At the optB86b-vdW on r2SCAN geometries level, Sn diffusion by exchange with a vacancy in MoC (P-6m2) (substituting for C, as a complex with a vacant C site) (remark: not checked against measurements) shows an E_b(solute–vacancy), with E_b > 0 for attraction of 0.36 eV.
At the r2SCAN with half a core hole level, a hydroxyl's O at interstitial H (charge +1) in non-crystalline In–Ga–Zn oxide with [In]:[Ga]:[Zn] = 5:1:3 (remark: such values missed their lab check; a learned potential made the glass; some sites aren't minima in HSE06; some sites include a lasting rearrangement of the glass) shows an O K-edge XAS onset shift vs. the same atom without the defect (mean of 25 sites) of 2.01 eV, an edge-onset shift ΔE in the O K-edge absorption spectrum versus the same atom in the defect-free host, lowest of 25 sites of 1.36 eV, a maximum signed shift among 25 sites of the O K-edge NEXAFS onset from that of the same atom in the defect-free cell of 2.50 eV, a spread (1 s.d.) of the X-ray absorption onset shift at the oxygen K edge among 25 sites of 0.31 eV, an avg. O K-edge XAS ΔE_onset (8 sites bonded to 2 In + 1 Zn, ref. same atom without defect) of 2.09 eV and a per-atom defect-induced shift of the O K-edge onset, averaged over the 7 O sites coordinated by 3 In of 1.81 eV.
According to PBEsol on HSE06 geometries, the complex formed by a vacancy on the Si sublattice and a vanadium substitutional on Si in 4H-SiC (4H polytype, charge -1, spin 1, on the hexagonal site of Si and the quasi-cubic site of Si, about Cs symmetry, nucleus: C with 1 V at 1.77 Å and 2 Si at 1.84 Å, 3.41 Å from the atom with the most spin) has a ¹³C Fermi contact term a of 0.42 MHz, a dipolar part of the ¹³C hyperfine interaction, (A∥ − A_iso)/2 of 1.04 MHz and an integrated spin magnetization in the atom's Voronoi volume of 0.025 electrons.
At the r2SCAN with semicore states level, a Ga atom (bonded to 4 O at 1.82 to 1.87 Å) (the higher in coupling of 2 such) in amorphous Ga2O3 (defect-free, quenched sample 5) (remark: such values missed their lab check; a learned potential made the glass) shows a nuclear quadrupole coupling constant C_Q of ⁷¹Ga of 28.1 MHz.
According to r²SCAN, an Ni atom inserted into amorphous ZrSiO4 (charge: 0, configurational average over supercells) (remark: not checked against measurements; a learned potential made the glass) has a barrier for 10 Å migration out of its deepest site of 1.86 eV.
At the optB86b-vdW on r2SCAN geometries level, an interstitial Li atom (Li_i) in Ti2CN (I41/amd) (chemically ordered alloy) (remark: not checked against measurements) shows a Li defect formation energy (reference: elemental bulk Li) of 3.97 eV.
At the r2SCAN ΔSCF on r2SCAN+rVV10 geometries level, a C atom (in C2H3O2; bonded to 2 O and C) of reacted acetic acid (split into C2H3O2 (on Y) and H (on O)) on hydroxylated bixbyite Y2O3(111) substrate with 3.1 × 10¹⁴ bridging OH groups/cm² (adsorbed at a surface density of 0.52 × 10¹⁴ per cm²) (remark: not checked against measurements; other products may be lower; less sure, as electrons probably drifted into a level that the hole pulls down) shows a C 1s core-level shift with respect to C bound to 2 O and another C in gaseous AcOH of -2.54 eV and a relaxation contribution to the C 1s chemical shift, referenced to carbon bonded to 2 O and one C in the free AcOH molecule of -1.93 eV.
According to RPBE//rev-vdW-DF2, the reaction Hf(HCl)(NH2)Cp2Cl* → Hf(NH2)Cp2Cl* + HCl* on Hf/N-terminated HfN(100) (remark: an adsorbate's ring lies on the surface, and has nearly left its metal; only an estimate, as no saddle converged; a reactant or product has no intact minimum; further bonds break past the saddle; the top lies below the separated reactants or products) has an activation energy from the adsorbed reactant of -0.13 eV.